DFT results

Within PBEsol on HSE06 geometries, an O vacancy (charge 0; 5.3 Å into the amorphous SiO2 from the interface; nearest its centre are Si at 1.4 Å, Si at 1.4 Å and O at 2.1 Å) in a stack of SiO2 on (001) silicon (remark: atoms' shifts narrowly missed their lab check; one small model of the interface) is found to have an initial-state contribution to the defect-induced Si 2p binding-energy shift ΔEB, averaged over 2 atoms at a distance of 3.3 Å from the defect center of 0.00 eV, an initial-state shift in the 1s binding energy of one oxygen atom caused by the defect centered 3.3 Å away of 0.02 eV, an initial-state shift in the 2p binding energy of one silicon atom caused by the defect centered 3.4 Å away of 0.10 eV, an initial-state shift in the 1s binding energy of one oxygen atom caused by the defect centered 3.6 Å away of 0.01 eV, a defect-induced Si 2p XPS binding energy shift in the initial-state approximation for the one atom of the lower-valued of 2 types located 3.9 Å from the center of the defect of -0.03 eV and an initial-state Si 2p core-level shift (CLS) in binding energy due to the defect for a single atom at 3.9 Å from its centre (higher in value of 2 inequivalent sites there) of 0.03 eV.